Calculated properties

formula & space group & system & functional & remark & result \\
\hline
Ge (Fd-3m) with V on 0.781% of the Ge sites (3.4×10²⁰ cm⁻³) & - & periodic array of neutral dopants, at the undoped r2SCAN lattice, conduction band edge taken at L & r²SCAN & not checked against measurements & Δ(E$_{VBM}$ − E$_{F}$) on switching on spin-orbit coupling for the pristine host in the rigid-band approximation (RBA) at the same p-type carrier density 0.088 eV \\
β-phase Si$_{3}$N$_{4}$ (0001) surface with areal densities of 6.0 NH$_{2}$/nm² and 6.0 NH/nm² & - & band of the Si-N stretch of NH2 bonded to Si (3 modes per cell) at the reacting site before the step N-H* + SiPh(OMe)3 → N-SiPh(OMe)2* + MeOH, slab model with a cell area of 1.5 nm² & rev-vdW-DF2 & - & mean internuclear distance r of the bonds taking part in the stretch 1.741 angstrom \\
m-HfO$_{2}$ (001) slab in vacuum (P21/c, 6 cation layers) & - & bare 2×1 supercell of 53 Å² with 2 Nd substituting for Hf and 1 O vacancy, dopants in cation layer 2 from the surface & LDA on r2SCAN+rVV10 geometries & not checked against measurements & solution energy of neodymium for host + hexagonal Nd$_{2}$O$_{3}$ → Nd-doped host + monoclinic HfO$_{2}$ 0.542 eV per Nd; E$_{vac}$ offset change vs. undoped film (dopant-side face − far face) -0.95 eV \\
monoclinic ZrO2 & P21/c & C on O's site next to Y on Zr's site, in its lowest form at each charge & r²SCAN & not checked against measurements & lowest eigenvalue of the elastic dipole tensor in charge state +3, with the Fermi level at the VBM (positive for lattice expansion) 10.8 eV; middle principal elastic dipole moment at charge +3, Fermi level at VBM (sign convention: positive expands the crystal) 16.2 eV; P$_{max}$(q = +3, E$_{F}$ = E$_{VBM}$), largest eigenvalue of the elastic dipole tensor (positive = expansion) 22.2 eV \\
diamond cubic Si & Fd-3m & Zn on Si's site next to interstitial Ni, charge -1, spin 1/2, about Cs symmetry, nucleus: Zn with 4 Si at 2.31 to 2.52 Å and 1 Ni at 2.38 Å, part of the defect, 2.38 Å from the atom with the most spin & r2SCAN on HSE06 geometries & the isotropic part lacks core polarization & isotropic hyperfine coupling constant of ⁶⁷Zn -3.39 MHz; axial hyperfine parameter b(⁶⁷Zn) (where A∥ = a + 2b) 6.86 MHz \\
missing N atom near the interface of a SiO$_{2}$ film on GaN(1$\bar{1}$00) & - & 6.2 Å into the GaN from interface 1, total charge +2, reaction: H in the N vacancy → the vacancy + H on a nearby anion & HISS + transition-state theory with a kT/h prefactor & one path at one site in one model; a higher saddle may be missing; not checked against measurements & lg(k$_{f}$/s⁻¹), ZPE-corrected, at 125 °C -18.9; lg(k$_{f}$/s⁻¹), ZPE-corrected, at 400 °C -5.7; zero-point-corrected log10 of the reverse reaction rate in s⁻¹ at 125 °C -0.3; zero-point-corrected log10 of the reverse reaction rate in s⁻¹ at 400 °C 5.3 \\
bare WC(0001), ending in W & - & ordered monolayer of the carboxylic acid C9H18O2 (R-COOH → RCOO* + ½ H2, R = octyl), 5.47 molecules/nm², 2 per cell & rev-vdW-DF2 & not checked against measurements & SAM formation energy per molecule vs the unfunctionalized surface and gas-phase precursor (negative if exothermic) -2.65 eV; energy change per unit area on reaction of the gas with the uncoated surface (negative if energy is released) -14.5 eV/nm²; substrate work function before coating 5.11 eV \\
amorphous In-Ga-Zn-O (In:Ga:Zn = 2:1:1) & - & H on metal at an O vacancy holding one H (charge +1) & HSE06 on r2SCAN geometries & such values missed their lab check, which had only other elements; a learned potential made the glass; some sites include a lasting rearrangement of the glass & absolute ²H quadrupole coupling constant C_Q, averaged over 24 sites 0.053 MHz; minimum magnitude of the ²H quadrupolar coupling constant C_Q over 24 sites 0.022 MHz; max. absolute ²H QCC (C_Q, 24 sites) 0.087 MHz; site-to-site variation in the absolute ²H quadrupole coupling constant C_Q (1σ, 24 sites) 0.018 MHz; ²H quadrupole coupling constant magnitude C_Q averaged over the 4 sites where the ²H bonds to 2 In 0.049 MHz \\
hafnon (hafnium orthosilicate) & - & F substituting for O, μ$_{tot}$(q = 0) = 1 μB, μ$_{tot}$(q = -1) = 0 μB & DD-r2SCAN & one charge is never the lowest (negative U); such values missed their lab check & emission linewidth at 0 K for hole capture by the -1 charge state 0.76 eV \\
Bi-substituted GaSb (F-43m, 3.12% Bi occupancy on the Sb site, 5.5×10²⁰ cm⁻³) & - & host at its undoped r2SCAN+rVV10 lattice constants, with regularly spaced neutral dopants & r²SCAN & - & mean Δa/a$_{0}$ (free cell) 0.103 %; dopant-induced linear strain normalized to dopant density 1.87 Å3 \\
the reaction Ru(CH3)Cp(CO)2* → Ru(CH3)(CO)2* + (Cp)* on Ru(0001) precovered with 7.5 CO per nm² & - & 1.59 nm² cell & harmonic transition-state theory on rev-vdW-DF2 & this method missed its lab check on clean surfaces' barriers; the barrier may be too high, as the path starts above the reactants' lowest state; the path may rise further; only an estimate, as no saddle converged; may be too fast, as any rise to the separated fragments isn't counted & log10 k$_{fwd}$ (s⁻¹) at 200 °C 0.0; log10 k$_{fwd}$ (s⁻¹) at 300 °C 2.3; log10 k$_{fwd}$ (s⁻¹) at 400 °C 3.9; decadic logarithm of the reactive sticking coefficient at 300 °C in the absence of blocking by the layer 0.0 \\
amorphous ternary oxide containing gallium and zinc in a mole ratio of 1 to 2 & - & O atom (bonded to 2 Ga and 1 Zn; 2.91 Å from the defect) at interstitial H (charge +1; as a hydroxyl; nearest metals Zn at 2.3 Å, Zn at 2.5 Å, Ga at 2.6 Å, Zn at 2.8 Å and Ga at 2.9 Å) & r²SCAN & such values missed their lab check; a learned potential made the glass; includes a lasting rearrangement of the glass & ¹⁷O quadrupolar coupling constant C_Q 4.62 MHz; electric field gradient asymmetry parameter 0.21 \\
Ga(CH$_{3}$)$_{3}$ + Si$_{2}$Cl$_{6}$ → Ga(SiCl$_{3}$)(CH$_{3}$)$_{2}$ + SiCl$_{3}$CH$_{3}$ (silylation, gas phase) & - & - & PW6B95-D3(BJ)//ωB97X-D3(BJ) & not checked against measurements & enthalpic barrier at 298 K from infinitely separated reactants along the singlet reaction path 95.9 kJ mol⁻¹ \\
excess nitrogen atom in a-TiN & - & averaged over cells & r2SCAN on a learned potential's geometries & a learned potential made the glass; too high, as those sites weren't relaxed in DFT & median ΔE of the other sites relative to the lowest-energy site 3.81 eV \\
amorphous In-Ga-Zn oxide (In:Ga:Zn = 1:4:1) & - & O atom (of a hydroxyl; neighbours In at 2.08 Å (which has 5 O), Ga at 2.13 Å (5 O), In at 2.36 Å (6 O); H at 0.965 Å; 0.97 Å from the defect) at interstitial H (charge -1; as a hydroxyl; nearest metals Ga at 2.5 Å, Ga at 2.7 Å, In at 2.7 Å, In at 2.7 Å and Zn at 2.8 Å) & r2SCAN ΔSCF & a learned potential made the glass; metals trap two of the electrons, and in HSE06 such forms are almost never as stable as charge +1; includes a lasting rearrangement of the glass; without the cell's charged background, about 0.2 eV higher per unit of positive charge & O 1s core-level binding energy shift relative to the O average in the defect-free film 1.24 eV \\
amorphous In-Ga-Zn-O (In:Ga:Zn = 3:2:1) & - & H atom (neighbours Ga at 1.75 Å (which has 4 O), In at 2.16 Å (5 O), In at 2.36 Å (5 O); nearest O at 2.44 and 2.57 Å) at an O vacancy holding one H (charge +1; as H on metal; the missing O was bonded to 2 In and 1 Ga; nearest metals Ga at 1.8 Å, In at 2.2 Å, In at 2.3 Å, In at 3.6 Å and Ga at 3.7 Å) & LAK on r2SCAN geometries & such values missed their lab check, which had only other elements; a learned potential made the glass & C_Q(²H) -0.037 MHz; electric field gradient asymmetry parameter 0.81 \\
free-standing (100) slab of polar orthorhombic (Pca21) HfO$_{2}$ with 6 cation layers & - & polar axis along c, 4 H$_{2}$O adsorbed on each surface per 25 Å² cell & r2SCAN+rVV10 & this method missed its lab check; the bare film is only metastable & average adsorption energy E$_{ads}$ per H$_{2}$O molecule, referenced to the clean slab (negative if favourable) -1.219 eV \\
monoclinic gallia & - & Li–H complex (Li$_{Ga}$–H$_{i}$), charge +1, spin 1, on the Ga site with 4 O at a mean 1.84 Å, about Cs symmetry, nucleus: Ga with 4 O at 1.83 to 1.86 Å, 3.26 Å from the atom with the most spin, mean of 2 alike & r2SCAN on HSE06 geometries & the isotropic part lacks core polarization; in a test radical the isotropic part was over 25% off the all-electron value & A$_{iso}$(⁶⁹Ga) -12.8 MHz; dipolar hyperfine coupling T(⁶⁹Ga) (A∥ = A$_{iso}$ + 2T) 0.35 MHz \\
hydroxylated α-Al$_{2}$O$_{3}$(0001) (15.3 bridging OH/nm²) & - & ordered monolayer of the aminosilane C10H16F9NSi (O-H* + R-SiMe2(NMe2) → O-SiMe2R* + HNMe2, R = 1H,1H,2H,2H-perfluorohexyl), 2.56 molecules/nm², 2 per cell & optB88-vdW on rev-vdW-DF2 geometries & this kind of calculation missed its lab check; such changes were mostly too negative & coating-induced work function change Δφ from the vacuum level shift under flat-band conditions 1.20 eV \\
gaseous RhF2(NH2) & - & name: amidodifluororhodium & binary-encounter-Bethe (BEB) theory on G0W0 levels//ωB97X-D3(BJ) & not checked against measurements; a ground state's spin is unsure & total ionization cross section at an incident electron energy of 100 eV 10.9 Å²; total ionization cross section at an incident electron energy of 200 eV 9.49 Å²; total ionization cross section at an incident electron energy of 500 eV 6.03 Å²; total ionization cross section at an incident electron energy of 1000 eV 3.78 Å² \\
(111) BaF$_{2}$ surface & - & reaction Ba(HCOO)* + F* + HCOOH(g) → Ba(HCOO)2* + HF(g) at a top Ba atom (originally bonded to 7 F), in-plane supercell area: 1.48 nm2 & RPBE//r2SCAN+rVV10 & not checked against measurements & reaction energy ΔE for taking up the ligand 0.45 eV \\
net deposition reaction WCl$_{5}$ (g) + 5⁄2 CH$_{3}$OH (g) -> W (s) + 5⁄2 HCHO (g) + 5 HCl (g) & - & - & optB88-vdW//rev-vdW-DF2 & this method missed its lab check, putting depositions too far uphill & ΔE$_{rxn}$ (electronic) 3.85 eV; Gibbs reaction energy at 200 °C, all gases at 1 bar each 0.71 eV; Gibbs reaction energy at 300 °C, all gases at 1 bar each 0.19 eV; Gibbs reaction energy at 400 °C, all gases at 1 bar each -0.33 eV \\
amorphous ternary oxide containing indium and gallium in a mole ratio of 1 to 2 & - & Ga atom (bonded to 5 O; 2.32 Å from the defect) at an O vacancy with two H 3.5 and 4.1 Å away (charge 0; as two H on metals; the missing O was bonded to 1 In and 2 Ga; the metals nearest to the vacant site are Ga at 2.0 Å, In at 2.0 Å, Ga at 2.3 Å, In at 3.0 Å and In at 3.5 Å) & r²SCAN & such values missed their lab check; a learned potential made the glass & ⁷¹Ga C_Q -20.4 MHz; electric field gradient asymmetry parameter 0.63 \\
amorphous In-Ga-Zn-O (In:Ga:Zn = 2:1:3) & - & Zn atom (bonded to 5 O; 3.37 Å from the defect) at an O vacancy holding one H (charge +1; as H on metal; the missing O was bonded to 1 In, 1 Ga and 2 Zn; nearest metals Zn at 1.8 Å, Zn at 1.9 Å, In at 2.2 Å, Ga at 2.3 Å and Zn at 3.4 Å) & r²SCAN & such values missed their lab check; a learned potential made the glass & ⁶⁷Zn quadrupole coupling constant (C_Q) -20.2 MHz; electric field gradient asymmetry parameter 0.88 \\
α-cristobalite SiO2(101) with 4.9 single silanols per nm² & - & band of the bend of CH bonded to two C and Ru (mixed with the C-C stretch of CH bonded to two C and Ru; the 4th highest in wavenumber of 5 such; 2 modes per cell) at the reacting site before the step O-Ru(C5H5)* + HCOOH → O-Ru(O2CH)* + CpH (earlier: RuCp2 binds at O-H and loses Cp as CpH), 1.6 nm² cell & r2SCAN+rVV10 & not checked against measurements & infrared intensity per cell for polarization perpendicular to the surface 0.8 km/mol \\
amorphous InGaZnO4 of low density (4.75 g/cm³) & - & O atom (neighbours In at 2.08 Å (which has 4 O), In at 2.09 Å (5 O), In at 2.13 Å (3 O); 2.43 Å from the defect) at an O vacancy (charge 0; the missing O was bonded to 2 In and 1 Ga; nearest metals In at 1.5 Å, Ga at 1.7 Å, Zn at 2.5 Å, In at 2.7 Å and Ga at 3.0 Å) & LAK on r2SCAN geometries & such values missed their lab check; a learned potential made the glass; includes a lasting rearrangement of the glass & ¹⁷O quadrupolar coupling constant C_Q 4.95 MHz; electric field gradient asymmetry parameter 0.40 \\
m-Hf$_{0.5}$Zr$_{0.5}$O$_{2}$ (011) slab in vacuum (P21/c, 8 cation layers) & - & 3 NH$_{3}$ adsorbed on each side of the slab per 38 Å² cell, alternating Hf and Zr cation planes & r2SCAN+rVV10 & not checked against measurements; sensitive to the arrangement of H & mean nearest-neighbor cation–anion distance in cation layer 1 from the face with higher E$_{vac}$ 2.152 angstrom; mean nearest-neighbor cation–anion distance in cation layer 2 from the face with higher E$_{vac}$ 2.142 angstrom; mean nearest-neighbor cation–anion distance in cation layer 3 from the face with higher E$_{vac}$ 2.132 angstrom; mean nearest-neighbor cation–anion distance in cation layer 4 from the face with higher E$_{vac}$ 2.133 angstrom; mean nearest-neighbor cation–anion distance in cation layer 5 from the face with higher E$_{vac}$ 2.133 angstrom; mean nearest-neighbor cation–anion distance in cation layer 6 from the face with higher E$_{vac}$ 2.131 angstrom \\
Ru substituting for Co at the coincidence interface of Si-terminated CoSi2(111) with Ru(0001) & - & one solute per 0.86 nm² of interface, lattice-matched at 7:13 surface cells with a 5.2° twist, mismatch strain of 2% and 2% taken up by Ru & RPBE & not checked against measurements; an idealized interface, with no sites tried inside the Ru & ΔE$_{seg}$ for the lowest-energy segregation site, bulk CoSi$_{2}$ substitutional reference (negative = attractive) -1.21 eV \\
H2O adsorbed on Rh(100) & - & - & RPBE//rev-vdW-DF2 & the same calculation in rev-vdW-DF2 missed its lab check on binding energies & ΔG of adsorption at 200 °C and a pressure of 10 Pa, harmonic adsorbate model 0.91 eV; ΔG of adsorption at 300 °C and a pressure of 10 Pa, harmonic adsorbate model 1.11 eV; ΔG of adsorption at 400 °C and a pressure of 10 Pa, harmonic adsorbate model 1.31 eV \\
amorphous In-Ga-Zn-O (In:Ga:Zn = 5:1:3) & - & O vacancy with one H 2.3 Å away (charge 0; as H on metal; the missing O was bonded to 3 In and 1 Zn; the metals nearest to the vacant site are In at 1.9 Å, In at 2.0 Å, In at 2.7 Å, Zn at 2.7 Å and In at 3.4 Å) & r²SCAN & not checked against measurements; a learned potential made the glass; the structure isn't a minimum in HSE06; this form is never the stable one in HSE06 & standard deviation σ of the entire In, Ga and H hyperfine pattern in ESR 202.8 mT; root-mean-square width of the entire electron spin resonance spectrum arising from indium, gallium and hydrogen hyperfine interactions (neglecting the nucleus that broadens it most) 128.2 mT; PR_spin (fraction of cell, ≈170 atoms) 0.059 \\
short-circuited Mo(110)/wurtzite Al$_{0.67}$Sc$_{0.33}$N(0001)/Mo(110) capacitor & - & 8 cation planes thick, ordered alloy with zigzag chains of the rarer cation, bcc Mo strained to fit the film, abrupt single-domain model, with 1/3 H added for each outermost cation at its top interface, polarized toward the top interface & RPBE on r2SCAN+rVV10 geometries & not checked against measurements; includes any change in the interface's reconstruction & energy of H addition to the stoichiometric interface, relative to H$_{2}$ at 0 K, uncorrected -0.33 eV per H added \\
Cl/Pd(111) with 11.4 Cl atoms nm⁻² adsorbed on the originally clean surface & - & removal of one surface atom as PdCl2(g), in-plane supercell area: 0.79 nm2 & r2SCAN+rVV10 & not checked against measurements; a rebuilt layer, which a real surface needn't reach; an upper bound; its electronic state is in doubt; r2SCAN+rVV10's magnetism here may be an artefact & energy of removal at the most favourable site found, using surface ligands where any are needed 2.92 eV \\